First-principles data

(0001) surface of ruthenium with every fcc hollow occupied by one hydrogen atom, C atom (bonded to H, C and N; one of 2 alike) of intact adsorbed 1,3-dimethylimidazol-2-ylidene, coverage 0.99 × 10¹⁴ cm⁻² by RPBE ΔSCF on r2SCAN+rVV10 geometries (remark: not checked against measurements; at best metastable, as a reacted form is lower; the hole is probably overscreened in this small cell; a charge-transfer final state, so the main line may lie higher) -> core-level C 1s binding-energy shift (relative to C bonded to H, C and N in gaseous IMe, after adding the adsorbate-free surface's work function) -0.07 eV
bare Ir(111), C atom (bonded to H and 2 C, and to Ir of the surface; one of 3 alike) of intact adsorbed pyridine, coverage 0.98 per nm² by r2SCAN ΔSCF on r2SCAN+rVV10 geometries (remark: not checked against measurements) -> core-level C 1s binding-energy shift (relative to C bonded to H and 2 C in gaseous pyridine, 1.39 and 1.39 Å from its heavy neighbours, after adding the adsorbate-free surface's work function) -0.92 eV, initial-state part of the C 1s shift (relative to C bonded to H and 2 C in gaseous pyridine, 1.39 and 1.39 Å from its heavy neighbours, after adding the adsorbate-free surface's work function) 2.03 eV, final-state (screening) part of the C 1s shift (relative to C bonded to H and 2 C in gaseous pyridine, 1.39 and 1.39 Å from its heavy neighbours, after adding the adsorbate-free surface's work function) -2.95 eV
α-cristobalite SiO2(101) slab terminated by 2.4 Me3SiO and 2.4 OH groups per nm² of surface, C atom (in C5H8O2; bonded to H and 2 C) of reacted acetylacetone (enol) (turned into C6H11O2 (with CH3 from the slab, on Si)), coverage 0.61 × 10¹⁴ cm⁻² by r2SCAN ΔSCF on r2SCAN+rVV10 geometries (remark: not checked against measurements; one of several forms of this termination; other products may be lower) -> C 1s binding energy shift relative to C bonded to H and 2 C in gas-phase acetylacetone -1.75 eV, initial-state part of the C 1s shift (relative to C bonded to H and 2 C in gaseous Hacac) -0.72 eV, final-state (screening) part of the C 1s shift (relative to C bonded to H and 2 C in gaseous Hacac) -1.03 eV
hydroxylated wurtzite ZnO(0001) (5.6 bridging OH/nm²), C atom (in C2F3O2; bonded to 2 O and C) of the adsorbed product of the step OH* + CF3COOH → O2CCF3* + H2O, coverage 0.92 × 10¹⁴ cm⁻² by r2SCAN ΔSCF on r2SCAN+rVV10 geometries (remark: not checked against measurements; the slab has an unscreened polarization field; the product may have lower forms; less sure, as electrons probably drifted into a level that the hole pulls down) -> C 1s core-electron binding energy shift (ΔCEBE) relative to C bound to 2 O and C in an isolated CF3COOH molecule -4.24 eV, C 1s final-state shift vs. C with 2 O and one C as nearest neighbors in CF3COOH vapor -2.29 eV
clean (100) surface of silicon with p(2×2) ordering of buckled dimers, C atom (bonded to 3 H and F) of intact adsorbed CH3F, coverage 0.85 × 10¹⁴ cm⁻² by PBEsol ΔSCF on r2SCAN+rVV10 geometries (remark: not checked against measurements; less sure, as electrons probably drifted into a level that the hole pulls down) -> C 1s binding energy shift relative to C bonded to 3 H and F in gas-phase CH3F -1.41 eV
bare Co(0001), C atom (in C2H5; bonded to 3 H and C, and to Co of the surface) of reacted EtI (split into C2H5 (on Co) and I (on Co)), coverage 1.19 per nm² by r2SCAN ΔSCF on r2SCAN+rVV10 geometries (remark: not checked against measurements; other products may be lower) -> core-level C 1s binding-energy shift (relative to C bonded to 3 H and C in gaseous EtI, after adding the adsorbate-free surface's work function) -1.36 eV, initial-state part of the C 1s shift (relative to C bonded to 3 H and C in gaseous EtI, after adding the adsorbate-free surface's work function) 1.45 eV, final-state (screening) part of the C 1s shift (relative to C bonded to 3 H and C in gaseous EtI, after adding the adsorbate-free surface's work function) -2.81 eV
pristine RuAl (110) facet, C atom (in C8H12Pt; bonded to 2 H and Pt, and to Ru of the surface) of reacted Pt(MeCp)Me3 (split into C8H12Pt (on Al and Ru), CH3 (on Al and Ru) and H (on Ru)), coverage 1.00 × 10¹⁴ cm⁻² by PBEsol ΔSCF on r2SCAN+rVV10 geometries (remark: not checked against measurements; other products may be lower) -> C 1s core-level shift with respect to C bound to 3 H and Pt in gaseous Pt(MeCp)Me3 after adding the adsorbate-free surface's work function -1.03 eV
bare (110)-oriented molybdenum surface, C atom (bonded to H, 2 C and Ru; one of 2 alike) of intact adsorbed RuCp2, coverage 0.89 × 10¹⁴ cm⁻² by PBEsol ΔSCF on r2SCAN+rVV10 geometries (remark: not checked against measurements; partly dissociated, with a bond stretched by over 18%) -> C 1s core-level shift relative to C bonded to H, 2 C and Ru in gas-phase RuCp2 (adsorbate-free surface's work function added) -1.19 eV